optB86b-vdW on r²SCAN geometries run on Ni2Al3 (P-3m1), Cu substitutional on Ni, chemical potentials bounded by the elemental phases or spontaneous vacancy formation, competing compounds not considered (remark: not checked against measurements) finished: defect formation energy of dissolved Cu, Ni-rich chemical potentials, bulk Cu reference = 0.84 eV, defect formation energy of dissolved Cu, Al-rich chemical potentials, bulk Cu reference = -0.70 eV
optB86b-vdW on r²SCAN geometries run on Ta2AlC (P63/mmc), V on Ta's site (remark: not checked against measurements) finished: defect formation energy of dissolved V, chemical potentials fixed by bulk V and bulk Ta = 0.19 eV
PBEsol on r²SCAN geometries run on Fe atom dissolved interstitially in amorphous InGaZnO4, charge state +3, EF at midgap, averaged over the lowest-energy site of each cell (remark: not checked against measurements; a learned potential made the glass) finished: formation energy in the Fe-rich limit (bulk Fe reference) = -1.94 eV, incorporation energy relative to an isolated Fe atom = -7.60 eV
PBEsol on r²SCAN geometries run on Ta (P42/mnm), substitutional Rh, most stable of the symmetry-inequivalent sites (remark: not checked against measurements) finished: Rh defect formation energy (reference: elemental bulk Rh) = -1.38 eV
r²SCAN+rVV10 on rescaled r²SCAN geometries run on IrO2 (P42/mnm), chlorine trapped by the iridium vacancy, Cl coordinated by 4 O, vacancy formation energy included, Cl from HCl releasing H2, removed Ir referenced to elemental Ir (remark: not checked against measurements) finished: solution energy E_sol excluding zero-point energy = 6.94 eV, dissolution energy with r2SCAN zero-point correction = 6.94 eV
r²SCAN+rVV10 on r²SCAN geometries run on Ni atom dissolved interstitially in amorphous GeS2, charge state +2, EF at midgap, averaged over the lowest-energy site of each cell (remark: not checked against measurements; a learned potential made the glass; the guest binds to a flaw of the glass in some cells) finished: formation energy in the Ni-rich limit (bulk Ni reference) = 1.37 eV, incorporation energy relative to an isolated Ni atom = -3.48 eV
rev-vdW-DF2 on r²SCAN+rVV10 geometries run on amorphous Y2O3, one triplet O2 molecule, at one cell's lowest site, centred 2.05 Å from the nearest atom of the undisturbed glass, closest contact O to O 2.58 Å (remark: not checked against measurements; a learned potential made the glass; bonds of the glass change; the search can miss sites where the gas takes an electron or reacts; the gas is partly an ion, which semilocal DFT favours) finished: dissolution energy (referenced to the free gas, negative if favorable) = -0.10 eV
RPBE on r²SCAN geometries run on TiSi (Pnma), Mg substitutional on Si, chemical potentials bounded by the elemental phases or spontaneous vacancy formation, competing compounds not considered (remark: not checked against measurements) finished: defect formation energy of dissolved Mg, Ti-rich chemical potentials, bulk Mg reference = 1.06 eV, defect formation energy of dissolved Mg, Si-rich chemical potentials, bulk Mg reference = 2.54 eV
rev-vdW-DF2 on r²SCAN+rVV10 geometries run on regular-density glassy SiO2 (structure created by bond switching), one NO molecule, lowest-energy solute site in one amorphous cell, centred 3.14 Å from the nearest atom of the solute-free host, minimum solute–host separation r(N–O) = 3.05 Å (remark: not checked against measurements; the glass is a bond-switching model; the search can miss sites where the gas takes an electron or reacts) finished: dissolution energy (referenced to the free gas, negative if favorable) = -0.32 eV
PBEsol on r²SCAN geometries run on NiSi (Pnma), Sc substitutional on Si (remark: not checked against measurements) finished: defect formation energy of dissolved Sc, chemical potentials fixed by bulk Sc and bulk Si = 0.36 eV
PBEsol on r²SCAN geometries run on Na atom dissolved interstitially in amorphous Ti38B25N37, starting positions at the largest voids, after relaxation, mean over sites (remark: not checked against measurements; a learned potential made the glass) finished: formation energy in the Na-rich limit (bulk Na reference) = 0.51 eV
PBEsol on r²SCAN geometries run on an extra Ir atom in amorphous Si2N2O, charge -1, Fermi level at mid-gap, mean over cells' lowest sites (remark: not checked against measurements; a learned potential made the glass; the guest binds to a flaw of the glass in some cells) finished: formation energy in the Ir-rich limit (bulk Ir reference) = 2.12 eV, incorporation energy relative to an isolated Ir atom = -6.26 eV
r²SCAN+rVV10 on rescaled r²SCAN geometries run on Ti5Si3 (P63/mcm), sulfur trapped by the silicon vacancy, S coordination: 9 Ti + 2 Si, incl. E_f of the Si vacancy, μ_S from S2(g), μ_Si from elemental Si (remark: not checked against measurements) finished: solution energy E_sol excluding zero-point energy = -1.64 eV, dissolution energy with r2SCAN zero-point correction = -1.61 eV
RPBE on r²SCAN geometries run on Ta2N (P-31m), Fe in an interstitial position (remark: not checked against measurements) finished: Fe defect formation energy (reference: elemental bulk Fe) = 4.31 eV
r²SCAN+rVV10 run on Nb2O5 in the amorphous state, one Kr atom, lowest-energy solute site in one amorphous cell, centred 2.92 Å from the nearest atom of the solute-free host, minimum solute–host separation r(Kr–O) = 3.17 Å (remark: not checked against measurements; a learned potential made the glass; bonds of the glass change) finished: dissolution energy (referenced to the free gas, negative if favorable) = -0.31 eV, vibrational zero-point contribution to the solution energy E_sol = 0.01 eV
RPBE on r²SCAN geometries run on Pd2Si (P-62m), Ti substitutional on Pd, lowest-energy inequivalent site, rich limits bounded by the elemental phases or spontaneous vacancy formation, competing compounds not considered (remark: not checked against measurements) finished: defect formation energy of dissolved Ti, Pd-rich chemical potentials, bulk Ti reference = 0.10 eV, defect formation energy of dissolved Ti, Si-rich chemical potentials, bulk Ti reference = -0.90 eV